According to rev-vdW-DF2//r²SCAN+rVV10, the reaction OH* + H2O2 → OOH* + H2O (surface group's replacement) on amorphous InGaZnO4 with 6.9 OH per nm² (1.16 nm² cell) (remark: not checked against measurements; one patch of a glass that a learned potential made) has a binding energy of the reactant to the surface (negative if bound) of -1.11 eV, a reaction energy from separated reactants to separated products of -0.02 eV, an overall reaction energy at the most favourable site found (isolated reactants → isolated products) of -0.24 eV, an E(adsorbed products before desorption) − E(separated reactants) of -0.80 eV and a volatile by-product desorption energy of 0.78 eV.
According to r²SCAN on r²SCAN+rVV10 geometries, an M-phase (P21/c) ZrO₂ (1̄11) film with 6 layers of metal ions and vacuum on both sides (Zr-site Sm doping in the outermost metal layer, 2 Sm and 1 vacant O site per 44 Å² of film, uncapped) (remark: not checked against measurements) has a ΔE_sol for host + bixbyite Sm₂O₃ → Sm-doped host + monoclinic ZrO₂ of -0.384 eV per Sm and a change in vacuum-level offset upon doping (face nearer the dopants minus far face) of -1.18 eV.